With r2SCAN+rVV10, we obtain for monoclinic TlZnGaBr4 in P2_1/m an EFG Vzz (Ga) of 2.41 ×10²¹ V/m², a quadrupole asymmetry parameter for gallium of 0.20, an absolute value of eQV_zz/h at the gallium nucleus of 9.96 MHz and a highest nuclear quadrupole resonance frequency of gallium of 5.01 MHz.